Calculated properties

- Pd3Rh (space group Pm-3m): MACE-MPA-0 (machine-learned potential) ΔH$_f$ 0.07 eV per atom
- ordered Mg$_{0.5}$Cd$_{0.5}$Se (space group P3m1): MS2 ΔH$_f$ -0.97 eV per atom